bare Ru(0001) versus methylated amorphous SiO2 (a model of SiOCH), with 2.8 Si-CH3 and 1.4 OH per nm², initial uptake of (2,4-dimethylpentadienyl)(ethylcyclopentadienyl)ruthenium after the inhibitor 3-hexyne (100 Pa; a full layer wherever it stays), precursor at 10 Pa | transition-state theory on optB88-vdW//r²SCAN+rVV10 (no better than guessing on published processes) (remark: r2SCAN+rVV10 missed its lab check on sticking probabilities; first steps on ideal surfaces, not a film's selectivity; one patch of a glass that a learned potential made; the slab may have a lower form; this approach missed its lab check on selectivity; uptake on Ru(0001) is rough; uptake on SiOCH may be too low) | log10 of the uptake rate on Ru(0001) over that on SiOCH (250 °C): -11.4 | log10 of the uptake rate on Ru(0001) over that on SiOCH (350 °C): -9.9